DFT results

gaseous Ag(CO), name: carbonylsilver | r2SCAN-D4//ωB97X-D3(BJ) (remark: not checked against measurements) | first vertical ionization energy 7.33 eV | IE_ad 6.71 eV | VEA 1.17 eV | adiabatic EA (anion relaxes to weakly associated fragments) 1.15 eV | VDE (fragmented anion, loosely held together) 1.31 eV
gaseous GaMe(NH2)2, name: diamido(methyl)gallium | B2GP-PLYP-D3(BJ)//ωB97X-D3(BJ) | first vertical ionization energy 8.87 eV
gaseous Mo(O)HCl, name: chlorohydridooxomolybdenum | CCSD(T)//ωB97X-D3(BJ) (remark: not checked against measurements) | first vertical ionization energy 9.68 eV | AIE (cation rearranges) 8.68 eV | VEA 1.64 eV | electron affinity (adiabatic) 1.75 eV | vertical photodetachment energy of the anion 1.76 eV
gaseous CuBr2, name: copper dibromide | r2SCAN-D4//ωB97X-D3(BJ) | first vertical ionization energy 9.84 eV
gaseous Si(iBu)Cl3, name: trichloro(isobutyl)silane | PBE0-D3(BJ)//ωB97X-D3(BJ) (remark: not checked against measurements) | first vertical ionization energy 10.46 eV | IE_ad 9.68 eV | vertical photodetachment energy of the anion 2.54 eV
gaseous FeO(OH)2, name: dihydroxooxoiron | ωB97M-V//ωB97X-D3(BJ) (remark: not checked against measurements; spin-contaminated) | first vertical ionization energy 10.46 eV | vertical photodetachment energy of the anion 3.36 eV
gaseous SnCl2(OH)2, name: dichlorodihydroxotin | r2SCAN-D4//ωB97X-D3(BJ) (remark: not checked against measurements) | first vertical ionization energy 10.99 eV | IE_ad 10.53 eV | VEA 0.74 eV | electron affinity (adiabatic) 2.13 eV | vertical photodetachment energy of the anion 3.44 eV
gaseous HfF2Cl2, name: dichlorodifluorohafnium | r2SCAN-D4//ωB97X-D3(BJ) (remark: not checked against measurements) | first vertical ionization energy 11.73 eV | IE_ad 11.38 eV | electron affinity (adiabatic) 0.83 eV | vertical photodetachment energy of the anion 2.39 eV
gaseous SiOF2, name: difluorooxosilicon | ωB97M-V//ωB97X-D3(BJ) | first vertical ionization energy 12.13 eV | IE_ad 11.54 eV
gaseous SiH3(SMe), name: (methanethiolato)silane | CCSD(T)//ωB97X-D3(BJ) (remark: not checked against measurements) | first vertical ionization energy 9.29 eV | IE_ad 8.99 eV
gaseous RhS, name: rhodium monosulfide | CCSD(T)//ωB97X-D3(BJ) (remark: not checked against measurements) | first vertical ionization energy 8.35 eV | IE_ad 8.31 eV | VEA 1.82 eV | electron affinity (adiabatic) 1.83 eV | vertical photodetachment energy of the anion 1.84 eV
gaseous IrMe3, name: trimethyliridium | ωB97M-V//ωB97X-D3(BJ) (remark: not checked against measurements) | first vertical ionization energy 7.53 eV | IE_ad 7.51 eV | electron affinity (adiabatic) 0.59 eV
gaseous SOCl, name: chlorooxosulfur | r2SCAN-D4//ωB97X-D3(BJ) (remark: not checked against measurements) | first vertical ionization energy 9.72 eV | IE_ad 9.61 eV | VEA 1.26 eV
gaseous InCl(NEtMe), name: chloro(ethylmethylamido)indium | B2GP-PLYP-D3(BJ)//ωB97X-D3(BJ) (remark: not checked against measurements) | first vertical ionization energy 8.44 eV | VEA 1.42 eV | electron affinity (adiabatic) 2.49 eV | vertical photodetachment energy of the anion 3.07 eV
gaseous In(OAc)3, name: tris(acetato)indium | r2SCAN-D4//ωB97X-D3(BJ) (remark: not checked against measurements) | first vertical ionization energy 9.43 eV | AIE (cation rearranges) 9.38 eV | electron affinity (adiabatic) 0.95 eV | vertical photodetachment energy of the anion 2.85 eV
gaseous ZnH(OEt), name: ethoxohydridozinc | PBE0-D3(BJ)//ωB97X-D3(BJ) (remark: not checked against measurements) | first vertical ionization energy 9.37 eV | IE_ad 8.97 eV
gaseous WHF2, name: difluorohydridotungsten | CCSD(T)//ωB97X-D3(BJ) (remark: not checked against measurements; a ground state's spin is unsure) | first vertical ionization energy 8.66 eV | IE_ad 8.19 eV | VEA 0.97 eV | electron affinity (adiabatic) 1.23 eV | vertical photodetachment energy of the anion 1.69 eV
gaseous LaCl3(NH3), name: amminetrichlorolanthanum | CCSD(T)//ωB97X-D3(BJ) (remark: not checked against measurements) | first vertical ionization energy 10.87 eV | IE_ad 9.86 eV | VEA 0.39 eV | electron affinity (adiabatic) 0.77 eV | vertical photodetachment energy of the anion 1.27 eV
gaseous SeCl(NHMe), name: chloro(methylamido)selenium | r2SCAN-D4//ωB97X-D3(BJ) (remark: not checked against measurements) | first vertical ionization energy 8.69 eV | IE_ad 8.26 eV | adiabatic EA (anion relaxes to weakly associated fragments) 1.90 eV | VDE (fragmented anion, loosely held together) 3.65 eV
gaseous SiBr(NMe2)2, name: bromobis(dimethylamido)silicon | ωB97M-V//ωB97X-D3(BJ) (remark: not checked against measurements) | first vertical ionization energy 7.08 eV | IE_ad 5.69 eV | VEA 0.88 eV | electron affinity (adiabatic) 1.89 eV | vertical photodetachment energy of the anion 2.84 eV
gaseous CrO2Me2, name: dimethyldioxochromium | B2GP-PLYP-D3(BJ)//ωB97X-D3(BJ) (remark: not checked against measurements; the double hybrid and the other functionals disagree; spin-contaminated; an electronic state is unsure) | first vertical ionization energy 13.33 eV
gaseous LaBr2, name: lanthanum dibromide | CCSD(T)//ωB97X-D3(BJ) | first vertical ionization energy 6.01 eV
gaseous ScH2(NH2), name: amidodihydridoscandium | r2SCAN-D4//ωB97X-D3(BJ) (remark: not checked against measurements) | first vertical ionization energy 9.09 eV | AIE (cation rearranges) 6.91 eV | VEA 0.42 eV | electron affinity (adiabatic) 0.65 eV | vertical photodetachment energy of the anion 0.77 eV
gaseous GaMe(NCO), name: (isocyanato)(methyl)gallium | B2GP-PLYP-D3(BJ)//ωB97X-D3(BJ) (remark: not checked against measurements) | first vertical ionization energy 7.96 eV | IE_ad 6.89 eV | VEA 1.40 eV | electron affinity (adiabatic) 1.91 eV | vertical photodetachment energy of the anion 2.30 eV